First-principles data

HSE06 on r2SCAN geometries run on InGaZnO4 (amorphous), O atom (bonded to 1 Ga and 2 Zn; 2.54 Å from the defect) at interstitial H (charge +1; as a hydroxyl; nearest metals Ga at 2.3 Å, In at 2.6 Å, Ga at 2.6 Å, Zn at 2.7 Å and Ga at 2.9 Å) (remark: such values missed their lab check; a learned potential made the glass) finished: quadrupole coupling C_Q of ¹⁷O = 5.40 MHz